S3SeSnTa [P3m1, no. 156], neutral selenium vacancy, vs. pure elements, 24 atoms/cell / OFR2 (remark: doubtful: it includes the strain energy of another functional's geometry) / formation enthalpy 2.37 eV